Simulation summary

beta-Ga2O3 (C2/m), C on O's site next to Sn on Ga's site, charge -1, on the O site with 4 Ga at 1.87 to 2.07 Å and the Ga site with 6 O at 1.94 to 2.07 Å, atom: C with 3 Ga at 1.88 to 1.97 Å and 1 Sn at 2.06 Å, part of the defect
functional: r2SCAN ΔSCF
remark: such values missed their lab check
initial-state contribution to the C 1s core-level shift relative to interstitial C in charge state +4: -9.97 eV

Mo(110), with half a layer of O in threefold hollows (2×1), C atom (bonded to 3 H and N; C-N 1.45 Å) of intact adsorbed HfCp(NMe2)3, coverage 0.89 per nm²
functional: r2SCAN ΔSCF on r2SCAN+rVV10 geometries
remark: not checked against measurements; at best metastable, as a reacted form is lower
initial-state part of the C 1s shift (relative to C bonded to 3 H and N in gaseous HfCp(NMe2)3, after adding the adsorbate-free surface's work function): 0.95 eV

HfO2(001) (monoclinic, fluorinated, bridging F: 7.6 nm⁻²), C atom (bonded to H and 2 O) of intact adsorbed HCOOH, adsorbate coverage of 0.95 per nm²
functional: r2SCAN ΔSCF on r2SCAN+rVV10 geometries
remark: not checked against measurements; one of several forms of this termination; the surface is metastable, as it has a lower form
initial-state C 1s core-level shift vs. C bonded to H and 2 O in gas-phase HCOOH: 1.29 eV

bare Rh(111) surface, C atom (bonded to 3 H and Si; one of 2 alike) of intact adsorbed SiMe2Cl2, adsorbate coverage of 1.01 per nm²
functional: r2SCAN ΔSCF on r2SCAN+rVV10 geometries
remark: not checked against measurements; at best metastable, as a reacted form is lower
initial-state part of the C 1s shift (relative to C bonded to 3 H and Si in gaseous SiMe2Cl2, after adding the adsorbate-free surface's work function): 1.26 eV